Calculated properties

[transition-state theory on r2SCAN+rVV10] bare copper(100), reaction Hf(NEtMe)4 → C12H31HfN4* + H* (by C-H scission; Hf(NEtMe)4 = tetrakis(ethylmethylamido)hafnium), in-plane cell area 1.01 nm², pressure of the gas 10 Pa (remark: this method missed its lab check on sticking probabilities; crowded by its periodic images): Arrhenius activation energy Ea with the adsorbed state as initial state, T = 250 °C = 0.83 eV, log10 of the prefactor of the reaction from the adsorbed state in s⁻¹ at 250 °C = 13.6, log10[k(250 °C)/s⁻¹] for the adsorbed precursor state reacting = 5.6, log10 of the reverse rate constant in s⁻¹ at 250 °C = 5.4
[optB88-vdW//r2SCAN+rVV10] a-Al2O3 with a surface OH coverage of 7.2 per nm², reaction O-H* + MoF6 → O-MoF5* + HF at a full inhibitor layer of ethanol (bound by EtOH + OH* → C2H5O* + H2O; 5.4 per nm²), less one molecule per cell,, in-plane cell area 1.11 nm² (remark: not checked against measurements; one patch of a glass that a learned potential made; the slab has a lower form): shift of the transition-state energy by the inhibitor, inhibited less uninhibited surface, each at its best site = 0.96 eV